Simulation summary

## SbGaSe2Te (No. 8)
DFT-LDA results
formation energy from the elements: -0.26 eV/atom

## platinum germanide (PtGe2) (No. 58)
DFT (PBE) results
formation energy from the elements: -0.34 eV/atom

## AgCuSn intermetallic (No. 139)
DFT (PBEsol) results
remark: doubtful: it includes the strain energy of another functional's geometry
formation energy from the elements: 0.03 eV/atom

## indium selenide (InSe) (No. 160)
PBE+D3 results
remark: doubtful: it includes the strain energy of another functional's geometry
formation energy from the elements: -0.55 eV/atom
experiment: formation enthalpy -118 kJ/mol, or -0.6115 eV/atom (rhombohedral, 298 K)

## Cs2PbGeI6 (No. 225)
DFT (PBE) results
remark: doubtful: it includes the strain energy of another functional's geometry
formation energy from the elements: -1.07 eV/atom

## Al3GaP2N2 (Cmc21)
DFT (PBE) results
formation energy from the elements: -0.70 eV/atom

## HfZrN2 (C2/m)
revPBE results
remark: doubtful: it includes the strain energy of another functional's geometry
formation energy from the elements: -1.78 eV/atom

## zirconium ruthenium vanadium silicide (Zr3Ru3V2Si) (No. 174)
PW91 results
remark: doubtful: it includes the strain energy of another functional's geometry
formation energy from the elements: -0.40 eV/atom